Compound  Space group  System  Method  d(H–N) at the defect [angstrom]  H···A distance (A = nearest acceptor faced by the defect H, here O) [angstrom]
disilicon dinitride oxide (Si2N2O)  #36  H_i center, charge +1, C1 symmetry  PBEsol at r²SCAN's lattice  1.049  2.433